Simulation summary

FeCu5Y2Ba4O14 (1 1 0) surface [Cmmm], outermost layer O, subsurface O and YFe | r2SCAN meta-GGA | work function: 5.47 eV